pyrochlore Lu2V2O7 [Fd-3m, cubic], u: 2.7, bands: r2scan, kelvin: 600 | r2SCAN+DMFT on the frontier bands at 600 K with U = 2.7 eV, paramagnetic | screened local moment along a single axis in paramagnetic frontier-band DMFT: 1 μB